Calculated properties

Formula & Case & Method & Remark & Energy of the overall reaction per atom removed [eV] \\
\hline
amorphous AlF3 & reaction Al* + 3 F* + SiI4(g) → Al vacancy + AlF2I(g) + SiFI3(g) at a top Al atom (originally bonded to 5 F), 1.39 nm² cell & HSE06-D3(BJ)//r2SCAN+rVV10 & r2SCAN+rVV10 missed its lab check on which materials etch; one site of one small amorphous model & 3.77 \\
HfF4(100) & reaction Hf* + 4 F* + 3 HI(g) → Hf vacancy + HfFI3(g) + 3 HF(g) at a top Hf atom (originally bonded to 6 F), 1.52 nm² cell & ωB97M-V//r2SCAN+rVV10 & r2SCAN+rVV10 missed its lab check on which materials etch & 4.70 \\